Q: What does HSE06 on r2SCAN+rVV10 geometries give for a free-standing (001) slab of nonpolar orthorhombic (Pbcn) ZrO2 with 6 cation layers (H2O adsorbed on both surfaces at 1 per 28 Å² each, indexed to lattice parameters 5.0, 5.6 and 5.2 Å) (remark: not checked against measurements; the Pbcn crystal isn't quite a minimum; it may have no barrier to the lower form; sensitive to the arrangement of H; only metastable)?
A: The magnitude of the difference between its faces' vacuum levels is 0.00 eV.

Task: estimate the r2SCAN+rVV10 result for the band of the symmetric B-H stretch of BH2 bonded to two Ge (one mode per cell) at the reacting site after the step BH3(g) → BH2* + H* (at the two atoms of one dimer (bare Ge and bare Ge)) on clean Si(001)-2×1 (2.4 nm² cell) (remark: the product may have lower forms).
Answer: mean length of the stretching bonds 1.198 Å and Cartesian force constant between the bond's two atoms (along the bond) 21.3 eV/Å²

Task: estimate the r2SCAN with semicore states result for an In atom (bonded to 5 O at 2.05 to 2.23 Å) in non-crystalline In–Ga–Zn oxide with [In]:[Ga]:[Zn] = 5:1:3 (melt-quench model no. 3, without defects) (remark: such values missed their lab check, which had only other elements; a learned potential made the glass).
Answer: quadrupole coupling C_Q of ¹¹⁵In -191 MHz

Task: estimate the r2SCAN meta-GGA result for an O atom (bonded to 3 Ga; 2.11 Å from the defect) at interstitial H (charge +1; as a hydroxyl; nearest metals Ga at 2.4 Å, Zn at 2.4 Å, Ga at 2.6 Å, Ga at 3.1 Å and Ga at 3.2 Å) in amorphous GaZnO_x (Ga/Zn = 5/1) (remark: such values missed their lab check; a learned potential made the glass).
Answer: quadrupole coupling C_Q of ¹⁷O 5.27 MHz and field-gradient asymmetry η 0.41